With transition-state theory on rev-vdW-DF2//r2SCAN+rVV10 (no better than guessing on published processes), we obtain for the initial uptake of Mo(CO)6 after the inhibitor aniline (100 Pa; a layer with a one-molecule gap in each cell wherever it stays) on bare W(110) versus amorphous Si3N4 with 4.3 NH2 and 4.3 NH per nm² (precursor at 10 Pa) (remark: this method missed its lab check on sticking probabilities; first steps on ideal surfaces, not a film's selectivity; one patch of a glass that a learned potential made; the slab has a lower form; this approach missed its lab check on selectivity; uptake on W(110) may be too high) a log10[uptake rate on W(110) / uptake rate on Si₃N₄] at 150 °C of 13.2, a log10[uptake rate on W(110) / uptake rate on Si₃N₄] at 250 °C of 11.5 and a log10[uptake rate on W(110) / uptake rate on Si₃N₄] at 350 °C of 10.3.